{"compound": "hexagonal Pt₂Si", "method": "DFT-PBE", "ρ [g/cc]": 15.56, "E_hull (compound itself excluded from the hull) [meV/atom]": 99, "cohesive energy per atom [eV/atom]": 5.83, "total DOS at the Fermi energy [per eV per atom]": 0.20, "experiment": "density 16.271 g/cm³ (β, Fe2P type, X-ray density)"}
{"compound": "ScGd₂H₃S₃", "space_group": "P-62m", "method": "DFT-r2SCAN", "ρ [g/cc]": 5.79, "cohesive energy per atom [eV/atom]": 4.76}
{"compound": "MnFeO3", "space_group": "Cc", "method": "r2SCAN+U", "ρ [g/cc]": 5.17, "experiment": "MnFeO3 (bixbyite, Ia-3): density 4.945 g/cm³"}
{"compound": "FeHf₄P", "space_group": "P4/mcc", "method": "DFT-r2SCAN", "ρ [g/cc]": 12.28, "E_hull (compound itself excluded from the hull) [meV/atom]": 120, "cohesive energy per atom [eV/atom]": 6.10, "total DOS at the Fermi energy [per eV per atom]": 0.68}
{"compound": "CrS", "space_group": "P42/mmc", "method": "DFT-PBE", "ρ [g/cc]": 3.59, "cohesive energy per atom [eV/atom]": 3.98, "experiment": "CrS (phase not stated): density 3.97 g/cm³ (powder), cohesive energy 824 kJ/mol (heats of formation)"}
{"compound": "TaKTe₃", "space_group": "P6₃/mmc", "method": "DFT-r2SCAN", "ρ [g/cc]": 5.78, "cohesive energy per atom [eV/atom]": 3.79, "total DOS at the Fermi energy [per eV per atom]": 0.37}
{"compound": "GaMn₆YGe₅", "space_group": "P-6m2", "method": "DFT-r2SCAN", "ρ [g/cc]": 7.10, "E_hull (compound itself excluded from the hull) [meV/atom]": 42, "cohesive energy per atom [eV/atom]": 3.81, "total DOS at the Fermi energy [per eV per atom]": 0.55}
{"compound": "C14 Ru₂Sc", "method": "DFT-r2SCAN", "ρ [g/cc]": 8.48, "cohesive energy per atom [eV/atom]": 5.94, "total DOS at the Fermi energy [per eV per atom]": 1.01}
{"compound": "GaAl(BO3)2", "space_group": "R-3", "method": "DFT-PBE", "ρ [g/cc]": 4.17, "E_hull (compound itself excluded from the hull) [meV/atom]": 18, "cohesive energy per atom [eV/atom]": 6.12}
{"compound": "V₂CrO₅", "space_group": "Cc", "method": "DFT-r2SCAN", "ρ [g/cc]": 4.83, "E_hull (compound itself excluded from the hull) [meV/atom]": 32, "cohesive energy per atom [eV/atom]": 5.95, "total DOS at the Fermi energy [per eV per atom]": 0.15}
{"compound": "NaHS", "space_group": "P3112", "method": "DFT-r2SCAN", "ρ [g/cc]": 1.61, "E_hull (compound itself excluded from the hull) [meV/atom]": 13, "cohesive energy per atom [eV/atom]": 2.92, "experiment": "NaHS (rhombohedral, R-3m): density 1.79 g/cm³"}
{"compound": "PdNa₂C₂", "space_group": "P4/mmm", "method": "DFT-r2SCAN", "ρ [g/cc]": 4.02, "E_hull (compound itself excluded from the hull) [meV/atom]": 87, "cohesive energy per atom [eV/atom]": 4.26, "total DOS at the Fermi energy [per eV per atom]": 0.04}
{"compound": "Cr₂NaO₄", "space_group": "Imma", "method": "r2SCAN+U", "ρ [g/cc]": 4.12, "total DOS at the Fermi energy [per eV per atom]": 0.195}
{"compound": "NiF₃", "space_group": "P321", "method": "r2SCAN+U", "ρ [g/cc]": 4.20, "E_hull (compound itself excluded from the hull) [meV/atom]": 79}
{"compound": "CaYAlO4", "space_group": "Cmcm", "method": "DFT-r2SCAN", "ρ [g/cc]": 4.67, "cohesive energy per atom [eV/atom]": 6.51}
{"compound": "BaFe2O4", "space_group": "P6322", "method": "r2SCAN+rVV10", "ρ [g/cc]": 4.70, "cohesive energy per atom [eV/atom]": 5.53, "experiment": "BaFe2O4 (hexagonal, P63/mmc): density 4.78 g/cm³ (298 K, X-ray)"}
{"compound": "Ta₂PdS₆", "space_group": "C2/m", "method": "DFT-r2SCAN", "ρ [g/cc]": 5.92, "E_hull (compound itself excluded from the hull) [meV/atom]": -29, "cohesive energy per atom [eV/atom]": 5.17, "total DOS at the Fermi energy [per eV per atom]": 0.06}
{"compound": "VInCl₃", "space_group": "P6₃/mmc", "method": "r2SCAN+rVV10", "ρ [g/cc]": 3.76, "E_hull (compound itself excluded from the hull) [meV/atom]": 7, "cohesive energy per atom [eV/atom]": 3.76}
{"compound": "BiLa₃S₆", "space_group": "P2₁/m", "method": "r2SCAN+rVV10", "ρ [g/cc]": 5.53, "E_hull (compound itself excluded from the hull) [meV/atom]": 7, "cohesive energy per atom [eV/atom]": 5.38}
{"compound": "SrAg4In", "space_group": "P-6m2", "method": "DFT-r2SCAN", "ρ [g/cc]": 7.79, "E_hull (compound itself excluded from the hull) [meV/atom]": 19, "cohesive energy per atom [eV/atom]": 2.84, "total DOS at the Fermi energy [per eV per atom]": 0.33}
{"compound": "CsMoF4", "space_group": "P2/m", "method": "DFT-r2SCAN", "ρ [g/cc]": 4.39, "cohesive energy per atom [eV/atom]": 4.45}
{"compound": "Li5YO4", "space_group": "Pmmn", "method": "DFT-r2SCAN", "ρ [g/cc]": 2.73, "cohesive energy per atom [eV/atom]": 4.61}
{"compound": "IrGd", "space_group": "Cmcm", "method": "DFT-r2SCAN", "ρ [g/cc]": 13.25, "cohesive energy per atom [eV/atom]": 6.32, "total DOS at the Fermi energy [per eV per atom]": 0.21}
{"compound": "MAX-phase Nb₂GeC", "method": "DFT-PBE", "ρ [g/cc]": 7.76, "E_hull (compound itself excluded from the hull) [meV/atom]": -19, "cohesive energy per atom [eV/atom]": 6.95, "total DOS at the Fermi energy [per eV per atom]": 0.43, "experiment": "density 7.7 g/cm³ (theoretical density from lattice parameters)"}